formula, theory, length of the newly formed Sn–Cl bond in the first product [Å], Mayer bond order of the first product's new tin–chlorine bond, Hirshfeld charge q(Sn) in the first product [e], length of the newly formed Si–N bond in the second product [Å], Si–N Mayer bond order in the second product (new bond), Si Hirshfeld charge (product 2) [e]
the gas-phase ligand exchange Sn(N(CH3)2)4 + SiH2Cl2 → Sn(N(CH3)2)3Cl + SiH2ClN(CH3)2, ωB97X-D3(BJ), 2.35, 0.95, 0.64, 1.70, 1.21, 0.36